{"formula": "*H₂O → *OH + *H on Mo(110) predosed with bromine to 6.2 atoms nm⁻²", "case": "A = 1.12 nm²", "xc": "harmonic transition-state theory on rev-vdW-DF2", "remark": "this method missed its lab check on clean surfaces' barriers", "log10 of the forward rate coefficient in s⁻¹ at 200 °C": 8.1, "log10 of the forward rate coefficient in s⁻¹ at 300 °C": 8.9, "log10 of the forward rate coefficient in s⁻¹ at 400 °C": 9.5, "log10 of the reverse reaction rate per site in s⁻¹ at unit coverages and 300 °C": -1.0}
{"formula": "decomposition of adsorbed CH₃C(O)CHC(CH₂)O to adsorbed CH₃C(CH)O and adsorbed CH₂CO on the Cu(111) surface", "xc": "harmonic transition-state theory on RPBE//rev-vdW-DF2", "log10 of the forward rate coefficient in s⁻¹ at 200 °C": 4.5, "log10 of the forward rate coefficient in s⁻¹ at 300 °C": 6.2, "log10 of the forward rate coefficient in s⁻¹ at 400 °C": 7.5, "log10 of the reverse reaction rate per site in s⁻¹ at unit coverages and 300 °C": 8.9}
{"formula": "H transfer from adsorbed Si₃H₈ to the Ni/Si-terminated NiSi(010) surface (unit cell with b < a < c) to give SiH₃SiHSiH₃* and H*", "xc": "harmonic transition-state theory on optB88-vdW//rev-vdW-DF2", "remark": "the same calculation in rev-vdW-DF2 missed its lab check on barriers; an adsorbate has partly split; further bonds break past the saddle", "log10 of the forward rate coefficient in s⁻¹ at 200 °C": 11.3, "log10 of the forward rate coefficient in s⁻¹ at 300 °C": 11.6, "log10 of the forward rate coefficient in s⁻¹ at 400 °C": 11.8}
{"formula": "reaction Rh(acac)3* → Rh(CH3C(O)CHC(CH2)O)(acac)2* + H* on Rh(111) precovered with 10.2 Si per nm²", "case": "1.57 nm² cell, acac: acetylacetonate", "xc": "harmonic transition-state theory on rev-vdW-DF2", "remark": "this method missed its lab check on clean surfaces' barriers; the barrier may be too high, as the path starts above the reactants' lowest state; the surface itself rearranges; may be too fast, as any rise to the separated fragments isn't counted", "log10 of the forward rate coefficient in s⁻¹ at 200 °C": 2.8, "log10 of the forward rate coefficient in s⁻¹ at 300 °C": 4.3, "log10 of the forward rate coefficient in s⁻¹ at 400 °C": 5.4, "log10 of the reactive sticking coefficient at 300 °C": -0.3}
{"formula": "the reaction Ni(CH2CHCH2)2* → Ni(CH2CHCH2)(CH2CCH2)* + H* on Ni-terminated δ-Ni2Si(100) (axes b < a < c)", "xc": "harmonic transition-state theory on RPBE//rev-vdW-DF2", "log10 of the forward rate coefficient in s⁻¹ at 200 °C": 4.2, "log10 of the forward rate coefficient in s⁻¹ at 300 °C": 5.8, "log10 of the forward rate coefficient in s⁻¹ at 400 °C": 6.9, "log10 of the reverse reaction rate per site in s⁻¹ at unit coverages and 300 °C": 5.8, "log10 of the reactive sticking coefficient at 300 °C": -2.2}
{"formula": "the reaction SiICH2CHCH2* → CH2CHCH2* + SiI* on Co/Si-terminated CoSi(100)", "xc": "harmonic transition-state theory on r2SCAN+rVV10//rev-vdW-DF2", "remark": "the same calculation in rev-vdW-DF2 missed its lab check on barriers; the slab's lower magnetic state isn't used", "log10 of the forward rate coefficient in s⁻¹ at 200 °C": 2.4, "log10 of the forward rate coefficient in s⁻¹ at 300 °C": 4.2, "log10 of the forward rate coefficient in s⁻¹ at 400 °C": 5.5, "log10 of the reverse reaction rate per site in s⁻¹ at unit coverages and 300 °C": 6.0}
{"formula": "C₂H₂* + O* -> CHC* + OH* on Ni (111)", "xc": "harmonic transition-state theory on RPBE//rev-vdW-DF2", "common logarithm of the rate constant of the forward reaction in s⁻¹ per site, at 200 °C and unit coverages": -2.3, "common logarithm of the rate constant of the forward reaction in s⁻¹ per site, at 300 °C and unit coverages": 0.5, "common logarithm of the rate constant of the forward reaction in s⁻¹ per site, at 400 °C and unit coverages": 2.5, "log10 of the reverse reaction rate per site in s⁻¹ at unit coverages and 300 °C": 5.0}
{"formula": "reaction Ir(MeCp)(chd)* → Ir(cyclo[C(CH2)CHCHCHCH])(chd)* + H* on Ir(111) precovered with 3.7 NH per nm²", "case": "1.61 nm² cell, chd: 1,3-cyclohexadiene", "xc": "harmonic transition-state theory on optB88-vdW//rev-vdW-DF2", "remark": "the same calculation in rev-vdW-DF2 missed its lab check on clean surfaces' barriers; the search may have missed a lower arrangement of the layer; may be too fast, as any rise to the separated fragments isn't counted", "log10 of the forward rate coefficient in s⁻¹ at 200 °C": 0.4, "log10 of the forward rate coefficient in s⁻¹ at 300 °C": 2.5, "log10 of the forward rate coefficient in s⁻¹ at 400 °C": 4.1}
{"formula": "the reaction SiH2Br* → SiH2* + Br* on Si-terminated C54-TiSi2(111)", "xc": "harmonic transition-state theory on r2SCAN+rVV10//rev-vdW-DF2", "remark": "the same calculation in rev-vdW-DF2 missed its lab check on barriers", "log10 of the forward rate coefficient in s⁻¹ at 200 °C": 11.5, "log10 of the forward rate coefficient in s⁻¹ at 300 °C": 11.6, "log10 of the forward rate coefficient in s⁻¹ at 400 °C": 11.7, "log10 of the reverse reaction rate per site in s⁻¹ at unit coverages and 300 °C": 10.1}
{"formula": "CH₃CO(ads) → CH₃C(ads) + O(ads) on the Pt(111) surface", "xc": "harmonic transition-state theory on RPBE//rev-vdW-DF2", "log10 of the forward rate coefficient in s⁻¹ at 200 °C": -11.2, "log10 of the forward rate coefficient in s⁻¹ at 300 °C": -7.1, "log10 of the forward rate coefficient in s⁻¹ at 400 °C": -4.2, "log10 of the reverse reaction rate per site in s⁻¹ at unit coverages and 300 °C": -1.8}
{"formula": "the reaction SiFCH3* → CH3* + SiF* on Si-terminated CoSi2(111)", "xc": "harmonic transition-state theory on r2SCAN+rVV10//rev-vdW-DF2", "remark": "the same calculation in rev-vdW-DF2 missed its lab check on barriers", "log10 of the forward rate coefficient in s⁻¹ at 200 °C": -2.0, "log10 of the forward rate coefficient in s⁻¹ at 300 °C": 0.5, "log10 of the forward rate coefficient in s⁻¹ at 400 °C": 2.3, "log10 of the reverse reaction rate per site in s⁻¹ at unit coverages and 300 °C": 0.4}
{"formula": "the reaction TiBr4* + AlCl2* → AlBrCl2* + TiBr3* on Al-terminated γ-TiAl(110)", "xc": "harmonic transition-state theory on RPBE//rev-vdW-DF2", "common logarithm of the rate constant of the forward reaction in s⁻¹ per site, at 200 °C and unit coverages": 6.8, "common logarithm of the rate constant of the forward reaction in s⁻¹ per site, at 300 °C and unit coverages": 7.8, "common logarithm of the rate constant of the forward reaction in s⁻¹ per site, at 400 °C and unit coverages": 8.4}
{"formula": "bond scission in CH₃C(CH)CH* yielding CH₂C(CH)CH* + H* on hexagonal MoSi₂(101̄1) terminated by Si atoms", "xc": "harmonic transition-state theory on RPBE//rev-vdW-DF2", "log10 of the forward rate coefficient in s⁻¹ at 200 °C": 2.0, "log10 of the forward rate coefficient in s⁻¹ at 300 °C": 3.8, "log10 of the forward rate coefficient in s⁻¹ at 400 °C": 5.1, "log10 of the reverse reaction rate per site in s⁻¹ at unit coverages and 300 °C": 7.2}
{"formula": "Ni(TMEDA)Cl₂* conversion to Ni(TMEDA)Cl* by reaction with AlCl₃* (by-product AlCl₄*) on the Al/Ni-terminated NiAl(110) slab", "case": "tmeda: tetramethylethylenediamine", "xc": "harmonic transition-state theory on RPBE//rev-vdW-DF2", "remark": "the path may rise further; a lower minimum lies just before the saddle; only an estimate, as no saddle converged; further bonds break past the saddle", "common logarithm of the rate constant of the forward reaction in s⁻¹ per site, at 200 °C and unit coverages": 3.0, "common logarithm of the rate constant of the forward reaction in s⁻¹ per site, at 300 °C and unit coverages": 4.6, "common logarithm of the rate constant of the forward reaction in s⁻¹ per site, at 400 °C and unit coverages": 5.7}
{"formula": "the reaction W(OH)F4* → WOF4* + H* on W(110)", "xc": "harmonic transition-state theory on RPBE//rev-vdW-DF2", "log10 of the forward rate coefficient in s⁻¹ at 200 °C": 7.3, "log10 of the forward rate coefficient in s⁻¹ at 300 °C": 8.3, "log10 of the forward rate coefficient in s⁻¹ at 400 °C": 8.9, "log10 of the reverse reaction rate per site in s⁻¹ at unit coverages and 300 °C": 0.5}
{"formula": "the reaction Ni(PF3)* → Ni* + PF3* on Si-terminated NiSi2(111)", "xc": "harmonic transition-state theory on RPBE//rev-vdW-DF2", "log10 of the forward rate coefficient in s⁻¹ at 200 °C": 2.6, "log10 of the forward rate coefficient in s⁻¹ at 300 °C": 4.7, "log10 of the forward rate coefficient in s⁻¹ at 400 °C": 6.1, "log10 of the reverse reaction rate per site in s⁻¹ at unit coverages and 300 °C": 13.1}